Calculated properties

At the optB88-vdW//rev-vdW-DF2 level, the reaction Rh(acac)3* → Rh(acac)2* + acac* on Rh(111) precovered with 0.6 acac per nm² (1.57 nm² cell, acac: acetylacetonate) (remark: the same calculation in rev-vdW-DF2 missed its lab check on clean surfaces' barriers; an earlier saddle may be higher) shows an activation barrier relative to the adsorbed reactant of 1.63 eV.
At the optB88-vdW//rev-vdW-DF2 level, dissociation of adsorbed AlH₃Cl into AlH₃* and Cl* on Al-terminated ZrAl₃(110) (D0₂₃ structure) (remark: the same calculation in rev-vdW-DF2 missed its lab check) shows an activation barrier relative to the adsorbed reactant of 0.15 eV.
At the r²SCAN+rVV10//rev-vdW-DF2 level, the elementary step CH₂OH* → HCHO* + H* on the Si-terminated (210) surface of HfSi (cell with b < c < a) (remark: the same calculation in rev-vdW-DF2 missed its lab check) shows an activation barrier relative to the adsorbed reactant of 0.66 eV.
According to r²SCAN+rVV10//rev-vdW-DF2, the reaction SiH2Cl2* → SiH2Cl* + Cl* on Co/Si-terminated CoSi(100) precovered with 0.6 iPr-dad per nm² (1.56 nm² cell, iPr-dad: 1,4-diisopropyl-1,4-diazabutadiene) (remark: the same calculation in rev-vdW-DF2 missed its lab check on clean surfaces' barriers; the energy of spin polarization is rev-vdW-DF2's; an adsorbed state may be short-lived; the barrier may be far too high, as the path may not begin at the reactant's lowest pose; the slab's lower magnetic state isn't used) has an activation barrier relative to the adsorbed reactant of 0.48 eV.
At the rev-vdW-DF2 level, the reaction Ru(EtCp)2* → Ru(EtCp)* + (EtCp)* on Al-terminated RuAl(100) precovered with 2.5 CH3 per nm² (1.61 nm² cell) (remark: this method missed its lab check on clean surfaces' barriers; the saddle has no imaginary mode on a rigid slab; DFT didn't follow the whole path) shows an activation barrier relative to the adsorbed reactant of 2.34 eV and an apparent activation energy relative to the gas-phase reactant of 1.28 eV.
According to optB88-vdW//rev-vdW-DF2, the reaction Hf(cyclo[CCHCHCHCH])Cp(NH)Cl* → Hf(cyclo[CCHCHCHCH])(NH)Cl* + (Cp)* on Hf/N-terminated HfN(100) (remark: the same calculation in rev-vdW-DF2 missed its lab check) has an activation barrier relative to the adsorbed reactant of 1.47 eV.
According to RPBE//rev-vdW-DF2, the reaction CH3OH* → CH3* + OH* on Ru(0001) precovered with 1.3 hfac per nm² (1.59 nm² cell, hfac: hexafluoroacetylacetonate) (remark: the barrier may be too high, as the path starts above the reactants' lowest state) has an activation barrier relative to the adsorbed reactant of 2.04 eV, an activation barrier for the back reaction starting from separately adsorbed products of 2.54 eV and an apparent activation energy relative to the gas-phase reactant of 1.71 eV.
At the r²SCAN+rVV10//rev-vdW-DF2 level, the reaction Rh(CH2CHCH2)(CO)2* → Rh(CH2CHCH2)(CO)* + CO* on Si-terminated MnP-type RhSi(011) (axes b < a < c) precovered with 12.6 Si per nm² (1.58 nm² cell) (remark: the same calculation in rev-vdW-DF2 missed its lab check on clean surfaces' barriers; an adsorbed state may be short-lived; the barrier may be too high, as the path starts above the reactants' lowest state; the search may have missed a lower arrangement of the layer) shows an activation barrier relative to the adsorbed reactant of 0.86 eV.
At the optB88-vdW//rev-vdW-DF2 level, the reaction IrCp(CO)2* → Ir(cyclo[CCHCHCHCH])(CO)2* + H* on Ir(111) precovered with 1.2 (Cp) per nm² (surface cell area 1.61 nm²) (remark: the same calculation in rev-vdW-DF2 missed its lab check on clean surfaces' barriers; an adsorbate's ring lies on the surface, and has nearly left its metal) shows an activation barrier relative to the adsorbed reactant of 0.85 eV.
At the rev-vdW-DF2 level, the reaction Al(C2H5)2(acac)* → Al(C2H5)(acac)* + C2H5* on Al/Cu-terminated θ-CuAl2(101) (acac: acetylacetonate) (remark: this method missed its lab check; the saddle has no imaginary mode on a rigid slab; the surface itself rearranges; the barrier may be too low, as DFT didn't follow the whole path; the barrier may be far too high, as the path may not begin at the reactant's lowest pose) shows an activation barrier relative to the adsorbed reactant of 1.00 eV and an apparent activation energy relative to the gas-phase reactant of -0.23 eV.
According to optB88-vdW//rev-vdW-DF2, the reaction NH2N* → NHN* + H* on Pt(111) (remark: the same calculation in rev-vdW-DF2 missed its lab check) has an activation barrier relative to the adsorbed reactant of 0.85 eV.
At the RPBE//rev-vdW-DF2 level, the surface step SiH₃CH₃* → CH₃* + SiH₃* on Si-terminated C54-TiSi₂(111) with a preadsorbed CH₃CH(CH₃)O coverage of 4.4 nm⁻² (surface cell area 1.36 nm²) (remark: the surface itself rearranges; the layer rearranges into a lower form than its reference; an adsorbed state may be short-lived; the layer has a lower arrangement that the search missed; counts from the reactant's rearranged layer; the top may be too high, as its layer is in a higher form than the reactant's; the search may have missed a lower arrangement of the layer; the reactant is unbound in this method, so this means little) shows an activation barrier relative to the adsorbed reactant of 2.52 eV.